DFT results

LiMgSc8Cu2Zn4 [No. 10]
functional: r²SCAN
average of the 8 shortest interatomic distances from the Cu site: 2.832 Å